Simulation summary

BaZn₂Sb₂, (100)-cut slab, thickness t ≈ 13 Å (ordered-cell indices); SOGGA; E_vac − E_F: 3.7 eV
Pd₂AuBi, (110)-cut slab, thickness ≈ 9 Å, Pt substituted for the outermost Au; HSE12s; E_vac − E_F: 4.7 eV